Calculated properties

| Crystal | Space group | System | Functional | Remark | Result |
|---|---|---|---|---|---|
| AuPb2 | #225 | - | DFT (r2SCAN) | - | ρ 11.98 g/cm3; formation energy ΔE_cp relative to the most competing phases 31 meV atom⁻¹; E_coh 3.07 eV/atom; DOS at the Fermi level 0.65 per eV per atom |
| VO(PO4) | #129 | - | r2SCAN+rVV10 | - | net magnetization 0.00 μ_B/atom |
| Ra4ZrSe6 | R-3c | - | r2SCAN+rVV10 | - | formation energy from the elements -2.12 eV/atom |
| NaTaO3 | #160 | - | DFT (r2SCAN) | - | clamped-ion dielectric permittivity ε(∞) 4.53; minimum optical vibrational frequency 55 1/cm; ω_max(Γ) with LO–TO splitting 876 1/cm; Na vibrational wavenumber (in phase with its own images) 124 1/cm |
| K2AgAuTe2 | P2/m | - | DFT (r2SCAN) | - | clamped-ion dielectric permittivity ε(∞) 6.04 |
| CaPbTi2O6 | #26 | - | hybrid DFT (HSE06) | - | calculated VBM–CBM gap 3.35 eV |
| Ti(SCN)2Cl2 | #14 | - | DFT (r2SCAN) | - | clamped-ion dielectric permittivity ε(∞) 5.30 |
| ZrSF2 | #12 | - | r2SCAN+rVV10 | - | net magnetization 0.00 μ_B/atom |
| NaLi2InP2 | #122 | - | DFT (r2SCAN) | - | calculated VBM–CBM gap 1.67 eV |
| BaRe2O8 | #148 | - | DFT (r2SCAN) | - | net magnetization 0.00 μ_B/atom |
| LiLuO2 | #141 | - | DFT (r2SCAN) | without LO-TO splitting | highest Γ-point phonon frequency 665 1/cm |
| In(SH)S | Pmn21 | - | DFT (PBEsol) | - | formation energy from the elements -0.43 eV/atom |
| La4OsBr4 | #15 | temperature: 300 | Boltzmann equation in r2SCAN | - | average κ_L at 300 K (BTE, r2SCAN) 0.50 W/m·K |
| Li2BeF4 | #121 | - | DFT (r2SCAN) | - | clamped-ion dielectric permittivity ε(∞) 1.78; minimum optical vibrational frequency 152 1/cm; ω_max(Γ) with LO–TO splitting 924 1/cm; total width of the hyperbolic bands 115 1/cm; wavenumber of the lowest infrared-active vibration 152 1/cm |
| AgInGeSe4 | #82 | - | r2SCAN, of the electrons alone, at long wavelengths | - | real part of the refractive index 2.758; birefringence δ 0.073 |
| KBr2Cl | P2/m | gap: HSE06, wavelength: 589, thickness: 500 | r2SCAN+rVV10 with independent particles and HSE06's gap, where absorption reaches 1 per μm | by direct transitions alone, 0.40 eV above the indirect gap | threshold energy hν for an absorption coefficient of 1 per micron 3.14 eV |